Task: estimate the PBEsol result for the Mn_{Mg} defect in D019 Mg3Y (1 out of 18).
Answer: substitution energy E_sub 1.21 eV

Q: What does r²SCAN+D3(BJ) give for the N_{S} defect (site 8 of 8) in ordered Hf0.5Zr0.25Ti0.25S2 (space group P1) (1 out of 16) (remark: doubtful)?
A: The substitution energy E_sub is 1.85 eV.